At the transition-state theory on r2SCAN+rVV10 level, the reaction SnCl4(g) + H* → SnCl3* + HCl(g) (exchange with a surface group; the two bonds swap partners) at a surface Si atom at a step's edge on H-terminated Si(001)-(2×1) stepped surface whose SB step edges are not rebonded (surface cell area 4.73 nm²) (remark: not checked against measurements) shows a log10 of the number of barrier crossings per second per free site from the gas at 1 Torr, 400 °C of -7.3, a log10 of the number of barrier crossings per second per free site from the gas at 1 Torr, 600 °C of -5.1, a log10 of the number of barrier crossings per second per free site from the gas at 1 Torr, 800 °C of -3.6, a log10 of the number of barrier crossings per second per free site from the gas at 1 Torr, 1000 °C of -2.5, a log10 of the surface reaction rate constant in s⁻¹, starting from the adsorbed state, at 400 °C of 1.6 and a log10 of the surface reaction rate constant in s⁻¹, starting from the adsorbed state, at 600 °C of 4.2.
At the transition-state theory on r2SCAN+rVV10 level, the reaction O-Hf(C5H5)(NMe2)2* + O3 → O-Hf(NMe2)2(C5H5O3)* (oxidant's insertion; following O-H* + HfCp(NMe2)3 → O-Hf(C5H5)(NMe2)2* + HNMe2; the grafted Hf is bonded to one O of the surface) on hydroxylated (101) surface of α-cristobalite SiO₂, 4.9 OH nm⁻², all single silanols (surface cell area 1.63 nm²) (remark: not checked against measurements; a lower path may exist; a spin crossing wasn't calculated; one determinant describes ozone poorly) shows a log10 of the number of barrier crossings per second per free site from the gas at 1 Torr, 100 °C of 3.0, a log10 of the number of barrier crossings per second per free site from the gas at 1 Torr, 200 °C of 2.5, a log10 of the number of barrier crossings per second per free site from the gas at 1 Torr, 300 °C of 2.3 and a log10 of the number of barrier crossings per second per free site from the gas at 1 Torr, 400 °C of 2.1.